Simulation summary

crystal, space group, case, theory, remark, result
PtGeSe, P213, -, PBEsol, -, formation energy -0.58 eV per atom
LuScH2Br4, P-3m1, 2 + 2 superlattice, vdW-DF-C09, -, electron effective mass 3.45 electron masses
Ti2Ta2Ru2Co3Ni3, R3m, 2:2 superlattice, r²SCAN+rVV10, -, density of states within about 0.4 eV of the Fermi level 1.254 states/eV per atom
Ba2Au2In, Immm, -, PET-MAD-S 1.6 (machine-learned potential), -, formation energy -0.74 eV per atom
GaAlSeS, -, "sheet, two layers, turned 180°, Se over S", HSE06+D3, doubtful, ionization energy 5.53 eV
W4B3C3, C2/m, 2:2 superlattice, HSE06, -, formation energy 0.33 eV per atom
PNBr2, Cmc21, -, rev-vdW-DF2, -, electron effective mass 1.17 electron masses
AgAu, Pbcm, 2 + 2 superlattice, PBEsol, -, bulk modulus 143 GPa
NiPdB, P4/mbm, 1 + 1 superlattice, SOGGA11, -, volume 10.8 Å³ per atom
Ti2Cu3, P4/nmm, -, LDA, -, density of states within about 0.4 eV of the Fermi level 0.597 states/eV per atom; spin polarisation near the Fermi level 1.12 %; largest spin moment on one atom 0.134 μB
CaSnO3, Cmcm, -, TPSS, -, electron effective mass 0.32 electron masses
PbZnSeTe, -, "2D slab, 2L, θ = 180°, Se atop Zn", r²SCAN+D3(BJ), doubtful, ionization energy 5.55 eV
KNaCu2TeSe, P-3m1, 2 + 2 superlattice, PET-OMAD-S (machine-learned potential), -, bulk modulus 36 GPa
CsKCAs2, Cm, 1:1 superlattice, LDA, doubtful, hole mass (harmonic mean over directions) 1.085 m_e
Hf2Au2InGa, R3m, 1:1 superlattice, PBEsol, -, formation energy -0.48 eV per atom
TaNbAsP, Cm, 1:1 superlattice, r2SCAN, -, volume 16.7 Å³ per atom
MnGaB, C2/m, -, AM05, -, calculated band gap 0.00 eV
ordered AgBr0.5I0.5, -, "2D slab, bilayer, one layer rotated by 180°, I at the hollow site", SCAN, doubtful, ionization energy 6.33 eV
Ti3Ag, Pm-3n, -, HSE06, -, calculated band gap 0.00 eV
TaNbCr3Co, P2/m, 1:1 superlattice, PBEsol, -, magnetic moment 0.06 μB per atom
FeMoCoPt, P4/nmm, 1 + 1 superlattice, BEEF-vdW, -, density of states within about 0.4 eV of the Fermi level 0.928 states/eV per atom; spin polarisation near the Fermi level -28.24 %; largest spin moment on one atom 2.797 μB
Ba4GeP, P4/mmm, -, PET-OMat-S (machine-learned potential), -, formation energy -0.63 eV per atom
ZrTiTa2V4Ge4, Pmm2, 2:2 superlattice, r²SCAN-L, -, density of states within about 0.4 eV of the Fermi level 0.510 states/eV per atom
BaAuSi, P-6m2, -, r²SCAN+D3(BJ), -, calculated band gap 0.00 eV